Computed values

Within r2SCAN+rVV10, (Zn, Ti) co-doped layered hexagonal Al0.67Sc0.33N with 8.33% Zn and 8.33% Ti on the cation sites, layers held flat (stress-free, Al24Sc16Ti4Zn4N48 SQS supercell, one configuration) is found to have a Bader charge of Al (average) of 2.51 e, a Bader charge of Sc (average) of 1.88 e, a Bader charge of Ti (average) of 2.06 e, a Bader charge of Zn (average) of 1.12 e and a Bader charge of N (average) of -2.15 e.
Within r2SCAN+rVV10, lithium and titanium co-doped zinc blende AlN, 2.08 at.% Li and 4.17 at.% Ti on the cation sublattice (stress-free, Al45Ti2LiN48 SQS supercell, one configuration) is found to have a Bader charge of Al (average) of 2.49 e, a Bader charge of Li (average) of 0.87 e, a Bader charge of Ti (average) of 2.03 e and a Bader charge of N (average) of -2.44 e.
Within r2SCAN+rVV10, zinc blende Al0.67Sc0.33N with P on 4.17% of the anion sites (stress-free, Al32Sc16P2N46 SQS supercell, one configuration) is found to have a Bader charge of Al (average) of 2.47 e, a Bader charge of Sc (average) of 1.88 e, a Bader charge of N (average) of -2.27 e and a Bader charge of P (average) of -2.33 e.
Within r2SCAN+rVV10, layered hexagonal (held flat) AlN with Be on 4.17% of the cation sites and Zr on 4.17% of the cation sites (stress-free, one quasi-random Al44Be2Zr2N48 cell) is found to have a Bader charge of Al (average) of 2.53 e, a Bader charge of Be (average) of 1.75 e, a Bader charge of Zr (average) of 2.32 e and a Bader charge of N (average) of -2.48 e.
Within r2SCAN+rVV10, zinc blende AlN with P on 2.08% of the anion sites (relaxed lattice, Al48PN47 simulation cell) is found to have a Bader charge of Al (average) of 2.49 e, a Bader charge of N (average) of -2.49 e and a Bader charge of P (average) of -2.35 e.
Al-doped antipolar orthorhombic Pbca Hf0.75Zr0.25O2 with 6.25% Al on the cation sites and 1.56% charge-compensating O vacancies on the O sites (stress-free, Hf23Zr7Al2O63 SQS supercell, one configuration) was studied in r2SCAN+rVV10, where its Bader charge of Al (average) equals 2.59 e, its Bader charge of Hf (average) equals 2.73 e, its Bader charge of Zr (average) equals 2.68 e and its Bader charge of O (average) equals -1.38 e.
Pca2₁ ZrO2 with 12.5% Al on cation sites, compensated by vacancies on 3.12% of O sites ((001) thin film under -2% biaxial strain, one quasirandom Zr28Al4O62 supercell) was studied in r2SCAN+rVV10 (remark: the polar phase is strongly distorted), where its Bader charge of Al (average) equals 2.59 e, its Bader charge of Zr (average) equals 2.68 e and its Bader charge of O (average) equals -1.38 e.
Within r2SCAN+rVV10, (Ga, Gd) co-doped layered hexagonal AlN with 16.7% Ga and 16.7% Gd on the cation sites, layers held flat (stress-free, Al32Ga8Gd8N48 SQS supercell, one configuration) is found to have a Bader charge of Al (average) of 2.50 e, a Bader charge of Ga (average) of 1.64 e, a Bader charge of Gd (average) of 1.86 e and a Bader charge of N (average) of -2.25 e.